{"compound": "La2YNi2B2N3", "space_group": "No. 139", "system": "S-for-N substitution (S_N) (next to 1 B), 1 in 15", "method": "rMS-RPBEl", "remark": "doubtful: it includes the strain energy of another functional's geometry", "substitutional energy [eV]": 1.2}